First-principles data

Compound; Space group; Case; Method; Summed spin population Σρ(Cu) [electrons]; Summed spin population Σρ(O) [electrons]; Summed spin population Σρ(Si) [electrons]; Summed spin population Σρ(Sn) [electrons]
quartz (SiO₂); P3₂21, #154; (Sn_Si–Cuᵢ) defect complex, charge state +2, total spin 1/2, approximate point group C1; PBEsol on HSE06 geometries; 0.61; 0.39; 0.00; 0.00